1. β-gallium(III) oxide, vacancy on the O sublattice, threefold-coordinated O site with two tetrahedral Ga neighbors, +2 charge state, free-carrier scattering neglected, defect concentration 1×10²⁰ cm⁻³: PBEsol (partly with r2SCAN force constants) + T-matrix and Boltzmann transport (remark: the same calculation in r2SCAN missed its lab check on dopants that give free carriers; the defect's scattering is probably a little low; a lower structure may have been missed; this charge state may not be the stable one) mean phonon-defect scattering rate (1.5 THz) 4.3 ns⁻¹, mean phonon-defect scattering rate (2 THz) 59 ns⁻¹, mean phonon-defect scattering rate (3 THz) 81 ns⁻¹, mean phonon-defect scattering rate (4 THz) 110 ns⁻¹, mean phonon-defect scattering rate (6 THz) 140 ns⁻¹
2. 3C-silicon carbide, Fe(C) center, defect charge +2, 2S = 2, off-center Fe (vacancy-interstitial-like geometry), n_def = 1×10²⁰ cm⁻³, phonon-carrier scattering not included: r2SCAN + T-matrix and Boltzmann transport (remark: this method missed its lab check on dopants that give free carriers; the defect's scattering is probably a little low; leaves out scattering by the defect's spin or reorientation) mean phonon-defect scattering rate (2 THz) 0.53 ns⁻¹, mean phonon-defect scattering rate (3 THz) 5.3 ns⁻¹, mean phonon-defect scattering rate (4 THz) 200 ns⁻¹, mean phonon-defect scattering rate (6 THz) 150 ns⁻¹, mean phonon-defect scattering rate (8 THz) 170 ns⁻¹, mean phonon-defect scattering rate (12 THz) 130 ns⁻¹
3. GaAs (gallium(III) arsenide), Y(Ga) center, neutral charge state, defect density 1×10²⁰ cm⁻³: HSE06 (partly with r2SCAN force constants) + T-matrix and Boltzmann transport (remark: the same calculation in r2SCAN missed its lab check; from a small supercell, whose images affect the defect strongly) mean phonon-defect scattering rate (0.5 THz) 0.15 ns⁻¹, mean phonon-defect scattering rate (1 THz) 4.2 ns⁻¹, mean phonon-defect scattering rate (1.5 THz) 200 ns⁻¹, mean phonon-defect scattering rate (2 THz) 100 ns⁻¹, mean phonon-defect scattering rate (3 THz) 50 ns⁻¹, mean phonon-defect scattering rate (4 THz) 4.1 ns⁻¹
4. diamond (carbon), H(C) center, neutral, off-center H, 1 unpaired electron, defect concentration 1×10²⁰ cm⁻³: HSE06 (partly with r2SCAN force constants) + T-matrix and Boltzmann transport (remark: the same calculation in r2SCAN missed its lab check; leaves out scattering by the defect's spin or reorientation; from a small supercell, whose images affect the defect strongly) mean phonon-defect scattering rate (4 THz) 0.58 ns⁻¹, mean phonon-defect scattering rate (6 THz) 3.2 ns⁻¹, mean phonon-defect scattering rate (8 THz) 12 ns⁻¹, mean phonon-defect scattering rate (12 THz) 84 ns⁻¹, mean phonon-defect scattering rate (16 THz) 180 ns⁻¹, mean phonon-defect scattering rate (24 THz) 120 ns⁻¹
5. zinc-blende GeSi (space group F-43m), Sn(Ge) center, modeled as ordered, uncharged defects at 1E20/cm³: r2SCAN + T-matrix and Boltzmann transport (remark: this method missed its lab check; the real, disordered material conducts heat much less well) mean phonon-defect scattering rate (0.5 THz) 0.0048 ns⁻¹, mean phonon-defect scattering rate (1 THz) 0.095 ns⁻¹, mean phonon-defect scattering rate (1.5 THz) 0.76 ns⁻¹, mean phonon-defect scattering rate (2 THz) 6.7 ns⁻¹, mean phonon-defect scattering rate (3 THz) 57 ns⁻¹, mean phonon-defect scattering rate (4 THz) 30 ns⁻¹
6. AlN (aluminum nitride), H(N) center, charge state -2, off-site H (interstitial–vacancy-like), free-carrier scattering neglected, defect concentration 1×10²⁰ cm⁻³: r2SCAN + T-matrix and Boltzmann transport (remark: this method missed its lab check on dopants that give free carriers; the defect's scattering is probably a little low; its structure depends on the supercell's size) mean phonon-defect scattering rate (2 THz) 0.93 ns⁻¹, mean phonon-defect scattering rate (3 THz) 7.7 ns⁻¹, mean phonon-defect scattering rate (4 THz) 76 ns⁻¹, mean phonon-defect scattering rate (6 THz) 74 ns⁻¹, mean phonon-defect scattering rate (8 THz) 110 ns⁻¹, mean phonon-defect scattering rate (12 THz) 170 ns⁻¹
7. BN (boron nitride) (space group F-43m), Al(i) center, 1×10²⁰ cm⁻³ of defects in the +3 charge state, neglecting phonon-carrier scattering: r2SCAN + T-matrix and Boltzmann transport (remark: this method missed its lab check on dopants that give free carriers; the defect's scattering is probably a little low) mean phonon-defect scattering rate (3 THz) 0.56 ns⁻¹, mean phonon-defect scattering rate (4 THz) 1.9 ns⁻¹, mean phonon-defect scattering rate (6 THz) 13 ns⁻¹, mean phonon-defect scattering rate (8 THz) 67 ns⁻¹, mean phonon-defect scattering rate (12 THz) 360 ns⁻¹, mean phonon-defect scattering rate (16 THz) 300 ns⁻¹
8. ZnO (zinc(II) oxide), P(O) center, 1 × 10²⁰ cm⁻³ neutral defects, each with 1 unpaired spin: PBEsol (partly with r2SCAN force constants) + T-matrix and Boltzmann transport (remark: the same calculation in r2SCAN missed its lab check; leaves out scattering by the defect's spin or reorientation; the change in the bonds probably reaches beyond the atoms calculated; the longest shear waves are probably too slow; sensitive to a small gap between the defect's levels) mean phonon-defect scattering rate (0.5 THz) 0.24 ns⁻¹, mean phonon-defect scattering rate (1 THz) 3.2 ns⁻¹
9. GaP (gallium(III) phosphide), Y(Ga) center, neutral charge state, defect density 1×10²⁰ cm⁻³: r2SCAN + T-matrix and Boltzmann transport (remark: this method missed its lab check) mean phonon-defect scattering rate (0.5 THz) 0.060 ns⁻¹, mean phonon-defect scattering rate (1 THz) 1.3 ns⁻¹, mean phonon-defect scattering rate (1.5 THz) 20 ns⁻¹, mean phonon-defect scattering rate (2 THz) 220 ns⁻¹, mean phonon-defect scattering rate (3 THz) 78 ns⁻¹
10. beta-silicon nitride (space group P63/m), H(N) center, N position 2c on the triad axis, defect charge +2, n_defect = 1 × 10²⁰ cm⁻³, carrier–phonon scattering omitted: PBEsol (partly with r2SCAN force constants) + T-matrix and Boltzmann transport (remark: the same calculation in r2SCAN missed its lab check on dopants that give free carriers; the defect's scattering is probably a little low; this method makes the pure crystal's conductivity far too high; rough, as a distortion around the defect is nearly unstable) mean phonon-defect scattering rate (2 THz) 1.4 ns⁻¹, mean phonon-defect scattering rate (3 THz) 21 ns⁻¹, mean phonon-defect scattering rate (4 THz) 68 ns⁻¹, mean phonon-defect scattering rate (6 THz) 110 ns⁻¹, mean phonon-defect scattering rate (8 THz) 120 ns⁻¹, mean phonon-defect scattering rate (12 THz) 120 ns⁻¹
11. MgO (magnesia), Ge(Mg) center, neutral charge state, defect density 1×10²⁰ cm⁻³: r2SCAN + T-matrix and Boltzmann transport (remark: this method missed its lab check) mean phonon-defect scattering rate (2 THz) 0.62 ns⁻¹, mean phonon-defect scattering rate (3 THz) 6.5 ns⁻¹, mean phonon-defect scattering rate (4 THz) 170 ns⁻¹, mean phonon-defect scattering rate (6 THz) 92 ns⁻¹, mean phonon-defect scattering rate (8 THz) 100 ns⁻¹, mean phonon-defect scattering rate (12 THz) 140 ns⁻¹
12. monoclinic hafnia (space group P21/c), vacancy on the O sublattice, O site, CN = 4, q = +2, N_def = 1e20 cm^-3, no phonon-carrier scattering: PBEsol (partly with r2SCAN force constants) + T-matrix and Boltzmann transport (remark: the same calculation in r2SCAN missed its lab check on dopants that give free carriers; the defect's scattering is probably a little low; the host's anharmonic force constants fit less well than usual; a lower structure may have been missed; this charge state may not be the stable one) mean phonon-defect scattering rate (1.5 THz) 4.9 ns⁻¹, mean phonon-defect scattering rate (2 THz) 25 ns⁻¹, mean phonon-defect scattering rate (3 THz) 84 ns⁻¹, mean phonon-defect scattering rate (4 THz) 78 ns⁻¹, mean phonon-defect scattering rate (6 THz) 80 ns⁻¹, mean phonon-defect scattering rate (8 THz) 130 ns⁻¹